Crystal	Symmetry	System	Theory	Remark	Result
Ge₃O₈Si	C2/m, no. 12	-2.4% uniaxial strain along [100]	rigid-ion Morse (force field)	-	V/N 9.0 A^3/atom
Ni3HgC	Pm-3m	-	PBE	-	lowest optical phonon frequency at Γ (imaginary shown as negative) 114.9 cm-1
GeNa₂O₃	Cmc2₁, no. 36	at 10 GPa	PBEsol	-	hole effective mass (harmonic mean over directions) 2.925 m₀
cubic BaO₃Ti	Pm-3m, no. 221	+1.6% biaxial strain in the (001) plane	PET-OMat-S (machine-learned potential)	-	E_strained − E_unstrained 5.997 meV/atom; average of the two in-plane principal stresses (tension taken as positive) 4.441 GPa
Ga₄MgO₈Zn	F-43m, no. 216	-	PBE+U	-	hole effective mass (harmonic mean over directions) 2.228 m₀
Li2MnV3O10	Pm	-	r²SCAN	-	magnetic moment 0.25 μB per atom
Al₅As₂P₃	R3m, no. 160	-	r²SCAN	doubtful: it includes the strain energy of another functional's geometry	formation energy -0.69 eV atom⁻¹
Be₃Hg₂Te₆Zn	P3m1, no. 156	-	HSE06	-	calculated E_g 1.36 eV
Ni₅Pd₂PtSi₈	Pm, no. 6	-4.5% biaxial strain in the (100) plane, other dimensions held	PET-OMat-S (machine-learned potential)	-	E_strained − E_unstrained 64.61 meV/atom; average of the two in-plane principal stresses (tension taken as positive) -19.51 GPa
HfO₄Ti	Cmmm, no. 65	-	SevenNet-0 (machine-learned potential)	-	V/N 11.7 A^3/atom
hexagonal-diamond Ge	-	-1.6% biaxial strain in the (10-10) plane	LDA	-	calculated E_g 0.00 eV
SeTeW	P-3m1, no. 164	-1% biaxial strain in the (0001) plane	HSE06@PBE	-	calculated E_g 1.10 eV